Within GGA-PBEsol, Mo substituting for Pt in PtAg3 [Pm-3m] (11.1% Mo) is found to have an electronic DOS in a window of about ±0.4 eV centered on the Fermi energy of 0.396 states/eV per atom, a spin polarization near EF of 0.50 %, a total magnetic moment per cell of 4.1 μ_B and a largest local spin magnetic moment μ_spin of 2.671 μ_B.
Hf_Ca in infinite-layer CaCuO2 (sublattice concentration 1/8) was studied in r²SCAN, where its electronic DOS in a window of about ±0.4 eV centered on the Fermi energy equals 0.159 states/eV per atom.
Within optB88-vdW, HfZrSi2 [Amm2] is found to have an electronic DOS in a window of about ±0.4 eV centered on the Fermi energy of 0.321 states/eV per atom.
HfZrV2C3N [#10] was studied in r²SCAN (remark: doubtful: the cells may differ in a second way, such as a distortion that only some of them made, so their differences needn't come from the stated change), where its electronic DOS in a window of about ±0.4 eV centered on the Fermi energy equals 0.392 states/eV per atom and its mixing energy relative to Hf2V2C3N and Zr2V2C3N in the R-3m structure equals 1.194 meV per atom.